Calculated properties

## TiGeO4(100) surface [I-4m2], t_film = 3.7 Å
HSE06 results
EA: 4.1 eV

## titanium zinc germanide (Ti2ZnGe3) [Amm2], (010) surface plane, t_film = 3.7 Å
SG4 results
near-Fermi-level density of states (DOS, window half-width ≈ 0.2 eV): 0.928 states/eV per atom

## DyFe4Si2 [P42/mnm]
PBEsol results
net spin moment: 1.2 μB per atom

## Ba-Ni-Zn compound BaNi3Zn2 [P6/mmm]
r2SCAN results
lattice constant a: 5.413 Å
cell parameter along the c axis: 3.826 Å

## NbIr [P4/mmm], Y substituting for Ir, 1 in 16
HSE06 results
remark: doubtful: it includes the strain energy of another functional's geometry
energy of substitution: 2.5 eV

## cubic AlSb, Pt dopant on an Al site, sublattice concentration 1/27
LDA results
remark: doubtful: it includes the strain energy of another functional's geometry
energy of substitution: 1.1 eV

## tin germanide (SnGe2) [Imma], (110) surface plane, slab thickness 9.9 Å, H-passivated
r2SCAN+rVV10 results
EA: 3.5 eV

## La-Y-In-Ga compound LaYInGa [F-43m], (110) surface plane, t_film = 5.3 Å
r2SCAN results
work function: 3.1 eV

## Hf2S3Se [Pm], 2D form, 2-layer
MGGAC results
remark: doubtful
m_e*: 0.47 m_e

## SrMg2Rh [R3m]
PET-MAD-S 1.6 (machine-learned potential) results
lowest optical phonon frequency at Γ (imaginary shown as negative): 79.74 1/cm

## Cd3HgSe2S2 [Amm2]
PBEsol results
transverse sound velocity v_t of the polycrystalline aggregate: 1.634 km s⁻¹
Debye temperature from elastic wave velocities: 183.6 K

## LiP [P21/c], Sn substituting for P (4-fold site), 1 in 32
r2SCAN results
lattice constant a: 5.631 Å
cell parameter along the b axis: 4.975 Å
cell parameter along the c axis: 10.27 Å
average nearest-neighbor distance at the 2-coordinate dopant site: 2.550 Å
relative variation of the volume per atom: 1.726 %

## Mg2Zn2STe3 [Pm], P dopant on a S site, sublattice concentration 1/4
r2SCAN results
lattice constant a: 7.082 Å
cell parameter along the b axis: 4.256 Å
cell parameter along the c axis: 7.553 Å
average nearest-neighbor distance at the 4-coordinate dopant site: 2.390 Å
relative variation of the volume per atom: 0.096 %

## strontium chromium oxide (Sr3Cr2O8) [R-3m], neutral O vacancy (2-fold site), 26-atom supercell
PBEsol results
remark: doubtful: the cell isn't fully relaxed
near-Fermi-level density of states (DOS, window half-width ≈ 0.4 eV): 0.435 states/eV per atom
DOS spin polarization near E_F: 85.26 %
total spin magnetic moment of the cell: 4 μB
maximum spin magnetic moment on a single atom: 0.842 μB

## calcium nitride (CaN6) [Fddd], Se dopant on a N site (2-fold site), sublattice concentration 1/36
vdW-DF-cx results
remark: doubtful: it includes the strain energy of another functional's geometry
energy of substitution: 3.8 eV

## ZrTi4 [I4/m]
optB88-vdW results
near-Fermi-level density of states (DOS, window half-width ≈ 0.2 eV): 1.530 states/eV per atom